Computed values

ZrTa3Fe8 (R3m) was studied in r2SCAN meta-GGA, where its plasma frequency equals 3.22 eV, its rms Fermi velocity equals 2.53 ×10⁵ m/s, its resistivity times mean free path equals 13.4 ×10⁻¹⁶ Ω m², its lowest plasma frequency equals 2.84 eV, its highest plasma frequency equals 3.40 eV and its resistivity times mean free path along best axis equals 12.0 ×10⁻¹⁶ Ω m².
La2MnAgC (P4/mmm) was studied in r2SCAN meta-GGA, where its permittivity at 633 nm (ε1) equals 3.4 and its permittivity at 633 nm (ε2) equals 14.
copper trifluoride (P6322) was studied in r2SCAN shifted to the HSE06 gap, where its onset of direct absorption at 1 per μm equals 3.71 eV, its calculated onset above band gap equals 0.15 eV, its onset of direct absorption at 10 per μm equals 3.82 eV, its direct absorption at 589 nm equals 0.00 per μm and its efficiency of an ideal solar cell 0.5 μm thick by direct absorption equals 0.5 %.
Within r2SCAN meta-GGA, Sc2Zn16Si (R3m) is found to have an interband ε2 (0.5 eV) of 79, an interband ε2 (0.75 eV) of 55, an interband ε2 (1 eV) of 48, an interband ε2 (1.25 eV) of 36, an interband ε2 (1.5 eV) of 32 and an interband ε2 (2 eV) of 30.
CsK2Ga9 (I-4m2) was studied in r2SCAN meta-GGA, where its distance to the next valence band equals 0.33 eV.
C4H10Cl2N2NiO2 (P21/c) was studied in r2SCAN+rVV10 shifted to the HSE06 gap, where its onset of direct absorption at 1 per μm equals 5.98 eV, its calculated onset above band gap equals 0.83 eV, its onset of direct absorption at 10 per μm equals 6.88 eV, its direct absorption at 589 nm equals 0.00 per μm and its efficiency of an ideal solar cell 0.5 μm thick by direct absorption equals 0.0 %.
Zr3PdPt2Zn3 (P-62m) was studied in r2SCAN meta-GGA, where its absorption of a small sphere in water (400 to 700 nm) equals 15 μm²/μm³ and its absorption of a small sphere in water (700 to 1350 nm) equals 5.8 μm²/μm³.
Within r2SCAN meta-GGA, Bi2In4S9 (P-3c1) is found to have a hole mass (in the ab plane) of 1.6 m_e and a hole mass (along c) of 1.3 m_e.
Within r2SCAN+rVV10, Y6GeSb2Se3 (C2/m) is found to have a width of hyperbolic range of 0.00 eV and a mean interband ε2 from 800 to 2500 nm of 3.0.
Ca2Nb2O7 (C2/m) was studied in r2SCAN meta-GGA, where its elastic constant (C46) equals 13.1 GPa.
Y3Au8Al3 (C2/m) was studied in r2SCAN meta-GGA, where its mean Bader basin volume (Y) equals 15.3 Å³, its mean Bader basin volume (Au) equals 25.8 Å³ and its mean Bader basin volume (Al) equals 7.2 Å³.
LaPrGeCl2 (P3m1) was studied in r2SCAN+rVV10, where its distance to the next valence band equals 0.00 eV.
Within r2SCAN shifted to the HSE06 gap, Mg2GaCrN4 (Pmn21) is found to have a calculated onset above band gap of 0.22 eV, an onset of direct absorption at 10 per μm of 2.24 eV, a direct absorption at 589 nm of 0.00 per μm and an efficiency of an ideal solar cell 0.5 μm thick by direct absorption of 14.4 %.
Within r2SCAN+rVV10, C3H10N2O5 (Pna21) is found to have an electrons per atom (filled shells, N 2p) of 4.2 and a band centre from the valence band top (filled shells, N 2p) of -7.21 eV.
Within r2SCAN meta-GGA, Sc3IrCu2Al3 (P-62m) is found to have a volume of 17.0 Å³ per atom.
BaAs2P (C2/m) was studied in r2SCAN+rVV10, where its elastic constant (C11) equals 73.4 GPa, its elastic constant (C12) equals 30.4 GPa, its elastic constant (C13) equals 25.3 GPa, its elastic constant (C22) equals 77.3 GPa, its elastic constant (C23) equals 32.0 GPa and its elastic constant (C33) equals 76.2 GPa.
SrCuTaS4 (P21/m) was studied in r2SCAN+rVV10, where its mean Bader charge (Sr) equals 1.58 e, its mean Bader charge (Cu) equals 0.50 e, its mean Bader charge (Ta) equals 2.02 e and its mean Bader charge (S) equals -1.02 e.
SrPt2Sn2 (P4/nmm) was studied in r2SCAN meta-GGA, where its field gradient Vzz (Sr) equals 1.01 ×10²¹ V/m², its field gradient's asymmetry (Sr) equals 0.00, its quadrupole coupling size (Sr) equals 7.47 MHz and its highest NQR line (Sr) equals 1.25 MHz.
Zr2CoZn (P4/mmm) was studied in r2SCAN meta-GGA, where its elastic constant (C11) equals 186 GPa, its elastic constant (C12) equals 89.3 GPa, its elastic constant (C13) equals 96.2 GPa, its elastic constant (C33) equals 167 GPa, its elastic constant (C44) equals 66.1 GPa and its elastic constant (C66) equals 67.2 GPa.
Na2UZr2Se6 (C2/m) was studied in r2SCAN+rVV10, where its net magnetic moment equals 0.00 μB per atom.
Within r2SCAN+rVV10, Pb(AsF6)2 (P-4m2) is found to have a volume of 15.0 Å³ per atom.
Within r2SCAN meta-GGA, Ga5P3Se2S (Pmm2) is found to have a shear modulus of 36.6 GPa, a Young's modulus of 91.5 GPa, a Poisson ratio of 0.25, a density of 4.34 g/cm³, a hydrostatic bulk modulus of 60.6 GPa and a universal anisotropy index of 0.92.
La3NiGa3Ge2 (P-62m) was studied in r2SCAN meta-GGA, where its formation energy equals -0.73 eV per atom.
Within r2SCAN shifted to the HSE06 gap, Ho3Au3Sb4 (I-43d) (remark: 4f levels left out) is found to have a refractive index at long wavelengths of 4.60, an electronic permittivity of 21.1, a refractive index at 589 nm of 5.45, an onset of direct absorption at 1 per μm of 1.27 eV, a calculated onset above band gap of 0.31 eV and an onset of direct absorption at 10 per μm of 1.62 eV.